Simulation summary

| formula | space group | method | calculated band-gap energy [eV] |
|---|---|---|---|
| SLAO | No. 107 | HSE03 | 4.33 |
| ordered AlAs<sub>0.25</sub>Sb<sub>0.75</sub> | No. 65 | DFT-LDA | 0.00 |